Ti2CN [R-3m]
functional: r2SCAN
incompressibility: 281 GPa